Simulation summary

- UPtGe (Imm2): r2SCAN elastic modulus c11 221 GPa, elastic modulus c12 87.2 GPa, elastic modulus c13 109 GPa, elastic modulus c22 141 GPa, elastic modulus c23 77.6 GPa, elastic modulus c33 220 GPa